Calculated properties

cubic Pd$_3$Eu in Pm$\bar{3}$m, no. 221
functional: PBEsol+SOC
density of states within about 0.2 eV of the Fermi energy: 2.419 states/eV per atom
largest on-site spin moment: 6.230 μB
max. abs. orbital moment on a single atom: 0.938 μB

SnCo3Ge2 in P6/mmm, neutral Sn vacancy, 36-atom cell, from the pure elements
functional: GGA-PBEsol
ΔE$_f$: 3.50 eV

trigonal AlZnNi$_4$Hf$_2$ in P$\bar{3}$m1, no. 164
functional: r²SCAN
lattice constant a: 4.045 Å
lattice constant c: 7.968 Å
mass per unit volume: 10.06 g/cm³
average nearest-neighbor distance ⟨d$_{NN}$⟩: 2.492 Å
shortest interatomic distance: 2.432 Å

tetragonal W$_5$Ge$_4$Si$_6$ in I4mm, no. 107
functional: PET-OMat-S (machine-learned potential)
polycrystalline shear modulus in the Voigt-Reuss-Hill approximation: 142.8 GPa
polycrystalline Young's modulus (Hill): 344.0 GPa
C11: 332.6 GPa
C12: 136.2 GPa
C13: 96.05 GPa
C33: 427.4 GPa

Ag7Cu in Cmmm
functional: EAM (force field)
polycrystalline shear modulus in the Voigt-Reuss-Hill approximation: 29.52 GPa
polycrystalline Young's modulus (Hill): 81.23 GPa
Poisson's ratio (Hill): 0.376
longitudinal wave velocity of the polycrystalline aggregate: 3.792 km/s
transverse elastic wave velocity in the polycrystal: 1.690 km/s
Debye characteristic temperature from elastic data: 223.3 K

tetragonal CrNb$_4$N$_5$ in I4/m, no. 87, (100) slab, film thickness 13.7 Å
functional: HSE
density of states within about 0.2 eV of the Fermi energy: 0.253 states/eV per atom
near-E$_F$ spin polarization: -5.30 %
largest on-site spin moment: 2.638 μB

FeIr2 in P-3m1, (11-20) surface, 4.0 Å film
functional: HSE
calculated band-gap energy: 0.00 eV

orthorhombic Ga$_4$CuPt$_3$Y$_2$ in C222, no. 21, substitutional Sc on the Y site, substitution level 1/6
functional: GGA-PBEsol
density of states within about 0.4 eV of the Fermi energy: 0.524 states/eV per atom

tetragonal InMn$_2$CuSe$_4$ in I$\bar{4}$2m, no. 121
functional: r²SCAN
calculated widest band gap in the vicinity of the Fermi level: 1.266 eV
calculated occupied-unoccupied gap: 1.266 eV

CaAu2Si2, (100) film, about 11 Å thick, with Ni for the outermost Au
functional: HSE
workfunction: 3.97 eV

monoclinic Ga$_2$InBaGe in C2, no. 5, (100) slab, film thickness 9.7 Å
functional: mBEEF
workfunction: 3.71 eV

Rh7Ga in Fm-3m, neutral Ga vacancy, 32-atom cell, Ga-rich
functional: r2SCAN+SOC
ΔE$_f$: 3.18 eV

monoclinic Sc$_4$CNSe$_2$ in P2/m, no. 10, substitutional Ti on the Sc site (next to 2 C and 1 N), substitution level 1/16
functional: GGA-PBEsol
substitution energy E$_{sub}$: 0.62 eV

hexagonal GaMg$_2$ in P6$_3$/mmc, no. 194, (0001) slab, film thickness 14.4 Å
functional: GGA-PBEsol
workfunction: 3.82 eV

CrCo4 in I4/m
functional: SevenNet-0 (machine-learned potential)
V/N: 10.5 Å3/atom

tetragonal ZrGeO$_4$ in I4$_1$/a, no. 88, substitutional Cu on the Ge site, substitution level 1/4
functional: GGA-PBEsol
total magnetic moment per cell: 1 μB
largest on-site spin moment: 0.352 μB

rhombohedral CoLi$_{35}$O$_{36}$ in R$\bar{3}$m, no. 166
functional: AK13
largest on-site spin moment: 1.947 μB

tetragonal UOS in P4/nmm, no. 129, substitutional Br on the S site, substitution level 1/8
functional: PBEsol+U+SOC
remark: doubtful
density of states within about 0.4 eV of the Fermi energy: 0.112 states/eV per atom

stibnite Sb$_2$S$_3$, substitutional W on the Sb site (5-fold site), substitution level 1/16
functional: DD-r2SCANH
remark: doubtful
calculated widest band gap in the vicinity of the Fermi level: 0.750 eV
lab value: undoped Sb2S3 (Pnma): band gap 1.68 eV

Pt6Ni2Al in C2/m, (100) surface, 8.1 Å film
functional: GGA-PBEsol
net spin moment: 0.24 μB/atom

LaPdMnGe2 in I-4m2, (100) surface, 4.2 Å film
functional: HISS
density of states within about 0.2 eV of the Fermi energy: 0.299 states/eV per atom
near-E$_F$ spin polarization: 59.86 %
largest on-site spin moment: 4.315 μB

monoclinic Mo$_4$Te$_5$S$_3$ in Cm, no. 8
functional: r2SCAN+rVV10
remark: doubtful
electron effective mass m*: 0.74 m₀

orthorhombic Sn$_2$PbS$_2$Se in Cmc2$_1$, no. 36, (100) slab, film thickness 11.3 Å
functional: LDA
remark: doubtful: it includes the strain energy of another functional's geometry
surface formation energy: 0.25 J/m2

orthorhombic CuAg$_4$ in Cmcm, no. 63
functional: MACE-MPA-0 (machine-learned potential)
enthalpy of formation: 0.06 eV atom⁻¹